Calculated properties

Task: estimate the optB88-vdW result for TlMgBiI6 (P312).
Answer: c33 25.54 GPa, c44 6.55 GPa, ν_VRH 0.393, longitudinal sound velocity v_l (polycrystalline) 2.337 km s⁻¹, transverse wave speed c_T in a polycrystalline solid 0.982 km s⁻¹ and θ_D^el 95.19 K

Q: What does HSE06 give for Co4 In3 Zn1 (P4/mmm, tetragonal)?
A: The c33 is 252.9 GPa, the c44 is 97.21 GPa, the ν_VRH is 0.269, the longitudinal sound velocity v_l (polycrystalline) is 5.282 km s⁻¹, the transverse wave speed c_T in a polycrystalline solid is 2.969 km s⁻¹ and the θ_D^el is 409.8 K.

Q: What does r2SCAN give for Ti2ZnN (P63/mmc)?
A: The c33 is 267.4 GPa, the c44 is 90.64 GPa, the ν_VRH is 0.223, the longitudinal sound velocity v_l (polycrystalline) is 7.188 km s⁻¹, the transverse wave speed c_T in a polycrystalline solid is 4.294 km s⁻¹ and the θ_D^el is 601.6 K.

Task: estimate the PBEsol result for H4 K2 Ni1 (I4/mmm, tetragonal).
Answer: c33 35.86 GPa, c44 7.82 GPa, ν_VRH 0.283, longitudinal sound velocity v_l (polycrystalline) 3.784 km s⁻¹, transverse wave speed c_T in a polycrystalline solid 2.081 km s⁻¹ and θ_D^el 269.3 K

Task: estimate the r2SCAN result for AgCo3Al4 (P4/mmm).
Answer: c33 167.9 GPa, c44 97.23 GPa, ν_VRH 0.286, longitudinal sound velocity v_l (polycrystalline) 6.352 km s⁻¹, transverse wave speed c_T in a polycrystalline solid 3.475 km s⁻¹ and θ_D^el 497.5 K

Task: estimate the r2SCAN result for C1 Cr1 Ga1 V1 (P-3m1, trigonal).
Answer: c33 343.5 GPa, c44 157.9 GPa, ν_VRH 0.225, longitudinal sound velocity v_l (polycrystalline) 7.472 km s⁻¹, transverse wave speed c_T in a polycrystalline solid 4.453 km s⁻¹ and θ_D^el 653.6 K

Q: What does HSE06 give for Bi1 Nb2 Sb1 Ti2 (I4mm, tetragonal)?
A: The c33 is 229.7 GPa, the c44 is 9.64 GPa and the ν_VRH is 0.398.

Q: What does HSE06 give for Nb2 Rh2 Sb1 Tl1 (I-42d, tetragonal)?
A: The c33 is 261.6 GPa, the c44 is 68.51 GPa, the ν_VRH is 0.328, the longitudinal sound velocity v_l (polycrystalline) is 5.073 km s⁻¹, the transverse wave speed c_T in a polycrystalline solid is 2.564 km s⁻¹ and the θ_D^el is 318.5 K.

Q: What does rev-vdW-DF2 give for Ga2 S1 Se2 (P-3m1, trigonal)?
A: The c33 is 28.71 GPa, the c44 is 4.60 GPa and the ν_VRH is 0.344.

Task: estimate the PBEsol result for Al5 Ir2 Ta1 (I4/mmm, tetragonal).
Answer: c33 258.4 GPa, c44 105.1 GPa, ν_VRH 0.246, longitudinal sound velocity v_l (polycrystalline) 5.612 km s⁻¹, transverse wave speed c_T in a polycrystalline solid 3.258 km s⁻¹ and θ_D^el 438.8 K

Task: estimate the r2SCAN result for Rb2CaSe2O8 (R-3m).
Answer: c33 87.15 GPa, c44 21.93 GPa, ν_VRH 0.291, longitudinal sound velocity v_l (polycrystalline) 4.322 km s⁻¹, transverse wave speed c_T in a polycrystalline solid 2.345 km s⁻¹ and θ_D^el 311.5 K

Task: estimate the PBEsol result for Ba3 O9 Te2 (R-3m, rhombohedral).
Answer: c33 153.5 GPa, c44 47.29 GPa, ν_VRH 0.262, longitudinal sound velocity v_l (polycrystalline) 5.104 km s⁻¹, transverse wave speed c_T in a polycrystalline solid 2.898 km s⁻¹ and θ_D^el 395.5 K

Task: estimate the rVV10 result for neon (P6_3/mmc, hexagonal) (P = 1.5 GPa).
Answer: c33 22.94 GPa, c44 4.17 GPa and ν_VRH 0.321

Task: estimate the r2SCAN result for Li2 S1 Se3 Ta2 (P3m1, trigonal).
Answer: c33 122.1 GPa, c44 45.39 GPa, ν_VRH 0.218, longitudinal sound velocity v_l (polycrystalline) 4.470 km s⁻¹, transverse wave speed c_T in a polycrystalline solid 2.685 km s⁻¹ and θ_D^el 340.5 K

Q: What does rev-vdW-DF2 give for GeP (R-3m) (on the lattice of SiP)?
A: The c33 is 61.01 GPa, the c44 is 21.08 GPa and the ν_VRH is 0.223.

Task: estimate the r²SCAN+D3(BJ) result for Sb1 Si1 Te2 Ti2 (P-4m2, tetragonal) (using the Ti2SiAsTe2 cell parameters).
Answer: c33 62.73 GPa, c44 25.62 GPa and ν_VRH 0.251

Task: estimate the r2SCAN result for Mg4Ag4Bi3Sb (I4mm).
Answer: c33 79.40 GPa, c44 14.29 GPa, ν_VRH 0.384, longitudinal sound velocity v_l (polycrystalline) 3.121 km s⁻¹, transverse wave speed c_T in a polycrystalline solid 1.355 km s⁻¹ and θ_D^el 159.7 K

Q: What does PBEsol give for Ca1 Cd1 Mo2 O8 (I-4, tetragonal)?
A: The c33 is 131.4 GPa, the c44 is 23.39 GPa, the median photon energy of the optical transitions is 6.932 eV, the ν_VRH is 0.355, the longitudinal sound velocity v_l (polycrystalline) is 5.011 km s⁻¹ and the transverse wave speed c_T in a polycrystalline solid is 2.377 km s⁻¹.

Task: estimate the PBEsol result for In1 P1 Pd2 Zr2 (I-42d, tetragonal).
Answer: c33 190.0 GPa, c44 60.18 GPa, ν_VRH 0.330, longitudinal sound velocity v_l (polycrystalline) 5.184 km s⁻¹, transverse wave speed c_T in a polycrystalline solid 2.610 km s⁻¹ and θ_D^el 324.6 K

Q: What does PBEsol give for Cu1 Si1 Ta1 (P6_3/mmc, hexagonal) (using the HfCuSi cell parameters)?
A: The c33 is 150.9 GPa, the c44 is 89.57 GPa, the ν_VRH is 0.312, the longitudinal sound velocity v_l (polycrystalline) is 4.704 km s⁻¹, the transverse wave speed c_T in a polycrystalline solid is 2.459 km s⁻¹ and the θ_D^el is 332.0 K.

Task: estimate the PBEsol result for Zr2GeSb3 (P-4m2).
Answer: c33 207.6 GPa, c44 49.52 GPa, ν_VRH 0.248, longitudinal sound velocity v_l (polycrystalline) 4.839 km s⁻¹, transverse wave speed c_T in a polycrystalline solid 2.803 km s⁻¹ and θ_D^el 330.6 K

Task: estimate the HSE06 result for Ca1 In4 Ti2 (I4/mmm, tetragonal).
Answer: c33 130.2 GPa, c44 41.61 GPa, ν_VRH 0.263, longitudinal sound velocity v_l (polycrystalline) 4.543 km s⁻¹, transverse wave speed c_T in a polycrystalline solid 2.577 km s⁻¹ and θ_D^el 303.8 K

Task: estimate the r2SCAN result for TlScF6 (R-3).
Answer: c33 58.10 GPa, c44 35.01 GPa, ν_VRH 0.059, longitudinal sound velocity v_l (polycrystalline) 2.802 km s⁻¹, transverse wave speed c_T in a polycrystalline solid 1.918 km s⁻¹ and θ_D^el 250.5 K

Q: What does PBEsol give for Sn2 Ta1 Ti3 (P-3m1, trigonal)?
A: The c33 is 246.5 GPa, the c44 is 53.19 GPa, the ν_VRH is 0.322, the longitudinal sound velocity v_l (polycrystalline) is 4.925 km s⁻¹, the transverse wave speed c_T in a polycrystalline solid is 2.524 km s⁻¹ and the θ_D^el is 323.1 K.